Q: What does scalar-relativistic r2SCAN give for an isolated pair of neutral H and Br atoms (lowest electronic state found, spin-unrestricted)?
A: The S² expectation value at an internuclear distance of 1.2 Å is 0.00.

Task: estimate the transition-state theory on HSE06-D3(BJ)//r2SCAN+rVV10 result for the reaction O-H* + TiCl4 → O-TiCl3* + HCl at a full inhibitor layer of acetic acid (bound by AcOH + OH* → C2H3O2* + H2O; 4.1 per nm²), less one molecule per cell, on OH-terminated amorphous TiO2 (4.1 OH nm⁻²) (in-plane cell area 1.46 nm², pressure of the gas 10 Pa) (remark: not checked against measurements; one patch of a glass that a learned potential made; with estimated vibrations).
Answer: Arrhenius parameter E_a for the rate constant from the adsorbed state at 250 °C 0.35 eV, lg(k/s⁻¹) for the reaction starting from the adsorbed state, 250 °C 9.7, base-10 logarithm of the reverse rate coefficient in s⁻¹ at 250 °C 8.6, Arrhenius activation energy for product desorption into the gas phase at 250 °C 0.28 eV, base-10 logarithm of the product desorption rate constant in s⁻¹ at 250 °C 12.5 and log10 of the reaction probability at 250 °C 0.0

Task: estimate the r2SCAN+rVV10//rev-vdW-DF2 result for the sublimation 1/2 Al2(C7H13N2)2(Me)4(s) → AlC9H19N2(g) (C7H13N2 has SMILES CC(C)[N-]C1=NCCC1) (crystalline molecular solid, P21/c symmetry, primitive-cell Z = 2) (remark: the same calculation in rev-vdW-DF2 missed its lab check on differences between like compounds).
Answer: sublimation energy excluding zero-point and thermal contributions 134.1 kJ mol⁻¹ and enthalpy of sublimation at 298 K 127.0 kJ mol⁻¹

Task: estimate the rev-vdW-DF2 result for atomic Cl adsorbed on N-terminated ε-TaN(10-11).
Answer: ZPE change on adsorption 0.03 eV, total net Bader charge summed over the adsorbate atoms -0.64 e, work function change upon adsorption at one adsorbate per 1.12 nm² 0.18 eV and highest unscaled harmonic adsorbate frequency ω_max 263 cm^-1

Q: What does HSE06 give for a defect pair of a lattice vacancy and the F interstitial in diamond cubic Si (charge 0, spin 1/2, about Cs symmetry, nucleus: F with 1 Si at 1.64 Å, part of the defect, 2.88 Å from the atom with the most spin)?
A: The atomic spin population (Voronoi partitioning) is 0.040 electrons, the l = 0 projected spin population in the atom's PAW sphere is 0.001 electrons and the l = 1 component of the spin population in the atom's PAW sphere is 0.008 electrons.

Task: estimate the ωB97M-V//PBE0-D3(BJ) result for the gas-phase reaction Al(iPr-amd)(CH3)2 → Al(CH3CH(CH2)NC(CH3)NCH(CH3)CH3)(CH3) + CH4 (iPr-amd: N,N'-diisopropylacetamidinate) (remark: not checked against measurements).
Answer: enthalpy change for the reaction at 298 K 134.2 kJ mol⁻¹

Q: What does PBE0-D3(BJ) give for the gas-phase reaction ReO3Me + H2O → ReO3(OH) + CH4 (remark: not checked against measurements; the barrier from the reactants' complex may be much higher)?
A: The enthalpy of activation, ΔH‡, at T = 298 K for a single step, with separated reactants as the zero of enthalpy is 139.8 kJ mol⁻¹ and the ΔS‡ (298 K, 1 bar), one step, relative to separated reactants is -145 J/(mol K).

Task: estimate the ωB97X-D3(BJ) result for gaseous C6H5I⁺ (doublet, cation of: iodobenzene).
Answer: Hirshfeld charge on I 0.44 e, Hirshfeld partial charge on the carbon bearing no hydrogen 0.00 e, min. signed Hirshfeld charge on one CH unit 0.09 e, highest q_Hirshfeld among the CH groups 0.17 e, Hirshfeld spin population on the I atom 0.42 and Hirshfeld spin population of the carbon atom with no attached hydrogen 0.17

Q: What does PBE0-D3(BJ)//ωB97X-D3(BJ) give for the electron-induced heterolytic cleavage COF2 → FCO⁺ + F⁻ in the gas phase (remark: not checked against measurements)?
A: The thermochemical threshold E_th(0 K) is 11.40 eV.

Task: estimate the r2SCAN+rVV10 result for butanal adsorbed on amorphous SiO2 with 4.1 F per nm² (coverage 0.69 per nm², reacted: its O on 1 Si, 1 of its C on 1 O, inserted into a surface bond, and in the surface 1 Si-O bond opened) (remark: not checked against measurements; one small patch, and a learned potential made the glass; the surface is metastable, as it has a lower form; other products may be lower).
Answer: reaction energy for chemisorption from the gas, with reaction at the surface (negative = exothermic) -1.17 eV

Task: estimate the PBE0-D3(BJ)//ωB97X-D3(BJ) result for the NbO + H⁻ channel of DEA to gaseous Nb(O)H (remark: not checked against measurements).
Answer: thermochemical threshold E_th(0 K) 2.00 eV

Task: estimate the transition-state theory on HSE06-D3(BJ)//r2SCAN+rVV10 (no better than guessing on published processes) result for the initial uptake of HfCl4 after the inhibitor trimethoxy(propyl)silane (100 Pa; a layer with a one-molecule gap in each cell wherever it stays) on natively oxidized Cu (modeled by Cu2O(100), 5.6 μ-OH/nm²) vs amorphous SiO2 (4.1 OH/nm²) (p_precursor = 10 Pa) (remark: r2SCAN+rVV10 missed its lab check on sticking probabilities; first steps on ideal surfaces, not a film's selectivity; one patch of a glass that a learned potential made; the slab has a lower form; this approach missed its lab check on selectivity).
Answer: base-10 logarithm of the oxidized-Cu-to-SiO2 uptake rate ratio at 150 °C 0.0, base-10 logarithm of the oxidized-Cu-to-SiO2 uptake rate ratio at 250 °C 0.0 and base-10 logarithm of the oxidized-Cu-to-SiO2 uptake rate ratio at 350 °C 0.0